the Nb-Os-Sn compound Nb$_2$Os$_3$Sn$_2$ (R3m, rhombohedral) was studied in HSE06 hybrid DFT, where its volume equals 17.6 Å3/atom.
the Sr-Ca-Hg-Sn compound SrCaHg$_2$Sn$_2$ (P3m1, trigonal) was studied in HSE12s, where its volume equals 27.9 Å3/atom.
Within rVV10, the hafnium titanium selenide Hf$_2$TiSe$_6$ (P$\bar{3}$m1, trigonal) is found to have a volume of 24.7 Å3/atom.
Within PET-MAD-S 1.6 (machine-learned potential), MgZn2O3 (I4/mmm) (+2.25% biaxial strain in the (001) plane) is found to have a volume of 9.8 Å3/atom.